GGA-PBEsol run on TiSi2O6 (space group C2) finished: volume per atom = 14.8 Å^3/atom
SCAN run on Sn2Ge5Si (space group Pm), uniaxial strain ∥ [100]: +4.5% finished: volume per atom = 26.0 Å^3/atom